Simulation summary

Calculations on U2O2Cl5 (Cmmm) with r2SCAN+U yield an average Bader charge of U of 2.67 e, an average Bader charge of O of -1.10 e and an average Bader charge of Cl of -0.63 e.
With r2SCAN+U+rVV10, we obtain for trigonal RbCr2Cl6 (P-31m) an average Bader charge of Rb of 0.89 e, an average Bader charge of Cr of 1.55 e and an average Bader charge of Cl of -0.67 e.
With r2SCAN meta-GGA, we obtain for tetragonal LaZnAl3 (I4mm) an average Bader charge of La of 1.36 e, an average Bader charge of Zn of -1.67 e and an average Bader charge of Al of 0.10 e.
Calculations on hexagonal HfTiCAs (P-6m2) with r2SCAN meta-GGA yield an average Bader charge of Hf of 1.83 e, an average Bader charge of Ti of 1.62 e, an average Bader charge of C of -2.11 e and an average Bader charge of As of -1.34 e.
Calculations on Sc2CoCuSn2 (P3m1) with r2SCAN meta-GGA yield an average Bader charge of Sc of 1.52 e, an average Bader charge of Co of -0.66 e, an average Bader charge of Cu of -0.68 e and an average Bader charge of Sn of -0.85 e.
With r2SCAN meta-GGA, we obtain for orthorhombic MgHf2Zr2 (Cmcm) an average Bader charge of Mg of 1.33 e, an average Bader charge of Hf of -0.40 e and an average Bader charge of Zr of -0.26 e.
With r2SCAN meta-GGA, we obtain for tetragonal MgAgGa (I4mm) an average Bader charge of Mg of 1.56 e, an average Bader charge of Ag of -0.91 e and an average Bader charge of Ga of -0.65 e.
Calculations on orthorhombic ZrGeTe3Se (Cmc2_1) with r2SCAN+rVV10 yield an average Bader charge of Zr of 1.74 e, an average Bader charge of Ge of 0.23 e, an average Bader charge of Te of -0.43 e and an average Bader charge of Se of -0.66 e.